formula & symmetry & system & theory & net spin moment [μB/atom] \\
\hline
K3MnGe2O7 & C2/c & - & r2SCAN & 0.31 \\
diiron silicide & P6$_{3}$/mmc & under an applied pressure of 3 GPa & PBEsol & 1.03 \\
WReS$_{4}$ & P$\bar{6}$m2 & under an applied pressure of 1.5 GPa & rev-vdW-DF2 & 0.00 \\
Li2HgV3O8 & P-1 & - & PBE+U & 0.21 \\
NaFe$_{6}$Ag$_{4}$ & Fddd & - & PBE & 1.48 \\
Fe$_{21}$Pt$_{2}$C$_{6}$ & Fm$\bar{3}$m & - & PBE & 1.53 \\
VOs$_{6}$B$_{3}$ & Cm & - & PBE & 0.00 \\
CdCl2-type nickel chloride & - & -3% (0001) biaxial strain, out-of-plane dimension fixed & PBE+D3(BJ) & 0.67 \\